Computed values

## CrFe$_3$Co$_4$ (Fmm2, no. 42)
r2SCAN meta-GGA results
remark: doubtful
net magnetic moment: 1.25 μB per atom

## Ir$_3$Co (11$\bar{2}$0) (R$\bar{3}$m, no. 166), 6.7 Å thick
BEEF-vdW results
net magnetic moment: 0.53 μB per atom